Calculated properties

| crystal | space group | case | method | outer atoms move out from slab middle (Mn) [Å] | outer atoms move out from slab middle (Pd) [Å] |
|---|---|---|---|---|---|
| MnPd5S | P4/mmm | (100) surface, terminated by half a layer of MnPd2 over Pd3S | r2SCAN | -0.17 | -0.09 |